First-principles data

- BaCaAsF in No. 129: r2SCAN+rVV10 G 17.4 GPa, modulus of elasticity in tension 45.5 GPa, negative ratio of transverse to axial strain 0.31, density 4.29 g/cm³, B 38.1 GPa, elastic anisotropy index Aᵁ 1.3
- tetragonal BaNi2As2: r2SCAN G 28.8 GPa, modulus of elasticity in tension 76.0 GPa, negative ratio of transverse to axial strain 0.32, density 6.70 g/cm³, B 70.3 GPa, elastic anisotropy index Aᵁ 1.2
- La3Y12Sc in No. 123: r2SCAN G 25.2 GPa, modulus of elasticity in tension 61.7 GPa, negative ratio of transverse to axial strain 0.22, density 4.68 g/cm³, B 37.1 GPa, elastic anisotropy index Aᵁ 1.2
- Ti3InN in No. 12: r2SCAN G 70.6 GPa, modulus of elasticity in tension 182 GPa, negative ratio of transverse to axial strain 0.29, density 6.03 g/cm³, B 140 GPa, elastic anisotropy index Aᵁ 0.77 [expt.: Ti3InN (cubic, Pm-3m): density 6.15 g/cm³ (X-ray density)]